Simulation summary

With r2SCAN+rVV10, we obtain for the reaction In(dmae)* + F* + Hdmae(g) → In(dmae)2* + HF(g) (dmae = 2-dimethylaminoethoxide) at a top In atom (originally bonded to 6 F) on InF3(01-12) (1.17 nm² cell) (remark: not checked against measurements) a reaction energy for uptake of the ligand of -0.50 eV.

Calculations on the reaction Zr* + F* + CH3COOH(g) → Zr(CH3COO)* + HF(g) at a top Zr atom (originally bonded to 6 F; already out on the surface, 6.4 Å from its lattice site) on fluorine-terminated m-ZrO2(-111) with a F surface density of 18.0 nm⁻² (in a rebuilt form of the surface, 1.33 nm² cell) with rev-vdW-DF2//r2SCAN+rVV10 (remark: not checked against measurements; the surface has many rebuilt forms, and lower ones may exist; the surface is metastable, as it has a lower form) yield a reaction energy for uptake of the ligand of -0.38 eV.

With HSE06-D3(BJ)//r2SCAN+rVV10, we obtain for the reaction Ti(CF3COO)2* + CF3COOH(g) → Ti(CF3COO)3* + H* (on O) at a top Ti atom (originally bonded to 5 O) on adsorbate-free anatase TiO2(101) (1.55 nm² cell) (remark: not checked against measurements; a state may be metastable) a reaction energy for uptake of the ligand of -0.96 eV.

With ωB97M-V//r2SCAN+rVV10, we obtain for the reaction Si(dmae)2* + Hdmae(g) → Si(dmae)3* + H* (on O) (dmae = 2-dimethylaminoethoxide) at a top Si atom (originally bonded to 4 O) on a-SiO2 with 1.4 free OH/nm² (1.45 nm² cell) (remark: not checked against measurements; a state is an ion pair, not a neutral adsorbed molecule; a state may be metastable; another Si also takes a fifth neighbour, which the equation doesn't show; crowded by its periodic images; one patch of a glass that a learned potential made; the site is in a strained three-membered ring; the surface is metastable, as it has a lower form) a reaction energy for uptake of the ligand of -0.88 eV.

Calculations on the reaction Sn(Me2amd)* + F* + H(Me2amd)(g) → Sn(Me2amd)2* + HF(g) (Me2amd = N,N'-dimethylacetamidinate) at a top Sn atom (originally bonded to 5 O and 1 F) on SnO2(110) (rutile, fluorinated, F coverage 9.3 nm⁻²) (1.29 nm² cell) with RPBE//r2SCAN+rVV10 (remark: not checked against measurements; a state may be metastable; sensitive to the slab's thickness) yield a reaction energy for uptake of the ligand of 2.09 eV.

Calculations on the reaction Al* + F* + CH3OH(g) → Al(OCH3)* + HF(g) at a top Al atom (originally bonded to 3 F and 3 O) on F-terminated α-Al2O3(0001) (10.2 F/nm²) (in a rebuilt form of the surface, 1.37 nm² cell) with RPBE//r2SCAN+rVV10 (remark: not checked against measurements; the surface has many rebuilt forms, and lower ones may exist) yield a reaction energy for uptake of the ligand of -0.16 eV.

Calculations on the reaction Y(acac)* + F* + Hacac(g) → Y(acac)2* + HF(g) at the added Y atom (originally bonded to 6 F) on YF3(010) + 1 YF3 unit (1.66 nm² cell) with ωB97M-V//r2SCAN+rVV10 (remark: not checked against measurements) yield a reaction energy for uptake of the ligand of -0.12 eV.

Calculations on the reaction Cr(acac)2* + F* + Sn(acac)2(g) → Cr(acac)3* + SnF(acac)(g) at a top Cr atom (originally bonded to 5 F) on CrF3(01-12) at its fivefold site (1.27 nm² cell) with rev-vdW-DF2//r2SCAN+rVV10 (remark: not checked against measurements; a state may be metastable; crowded by its periodic images; its electronic state is in doubt) yield a reaction energy for uptake of the ligand of 1.38 eV.

With RPBE//r2SCAN+rVV10, we obtain for the reaction Cu* + Cl* + HI(g) → CuI* + HCl(g) at a top Cu atom (originally bonded to 3 Cl) on (110) facet of CuCl (1.60 nm² cell) (remark: not checked against measurements; the whole slab distorted, so it may not be the real surface) a reaction energy for uptake of the ligand of -0.48 eV.

Calculations on the reaction Sn(CF3COO)2* + F* + CF3COOH(g) → Sn(CF3COO)3* + HF(g) at a top Sn atom (originally bonded to 6 F) on (001) facet of SnF4 (1.65 nm² cell) with HSE06-D3(BJ)//r2SCAN+rVV10 (remark: not checked against measurements; a state may be metastable) yield a reaction energy for uptake of the ligand of 0.30 eV.

Calculations on the reaction CoCl2(PMe3)* + PMe3(g) → CoCl2(PMe3)2* at a top Co atom (originally bonded to 5 O) on unpassivated CoO(100) surface (1.42 nm² cell) with HSE06-D3(BJ)//r2SCAN+rVV10 (remark: not checked against measurements; includes a rearrangement of the surface) yield a reaction energy for uptake of the ligand of -0.71 eV.

Calculations on the reaction Ge(acac)* + Hacac(g) → Ge(acac)2* + H* (on O) at a top Ge atom (originally bonded to 5 O) on bare (110) surface of rutile GeO2 (1.43 nm² cell) with rev-vdW-DF2//r2SCAN+rVV10 (remark: not checked against measurements; a state may be metastable; sensitive to the slab's thickness) yield a reaction energy for uptake of the ligand of 0.08 eV.

With rev-vdW-DF2//r2SCAN+rVV10, we obtain for the reaction Hf(acac)* + F* + Hacac(g) → Hf(acac)2* + HF(g) at a top Hf atom (originally bonded to 6 F) on (-111) facet of HfF4 (1.78 nm² cell) (remark: not checked against measurements) a reaction energy for uptake of the ligand of -0.31 eV.

With HSE06-D3(BJ)//r2SCAN+rVV10, we obtain for the reaction Al* + NH3(g) → Al(NH3)* at a top Al atom (originally bonded to 6 F) on 6-coordinate surface site on α-AlF3(01-12) (1.92 nm² cell) (remark: not checked against measurements; a state may be metastable) a reaction energy for uptake of the ligand of -1.78 eV.

With r2SCAN+rVV10, we obtain for the reaction Ga* + CO(g) → Ga(CO)* at a top Ga atom (originally bonded to 5 F) on GaF3(01-12) at its fivefold site (2.01 nm² cell) (remark: not checked against measurements) a reaction energy for uptake of the ligand of -1.00 eV.

Calculations on the reaction Ga* + iPrOH(g) → Ga(OiPr)* + H* (on O) at a top Ga atom (originally bonded to 3 O) on bare β-Ga2O3(010) (1.37 nm² cell) with r2SCAN+rVV10 (remark: not checked against measurements; a state may be metastable; the surface is metastable, as it has a lower form) yield a reaction energy for uptake of the ligand of -3.21 eV.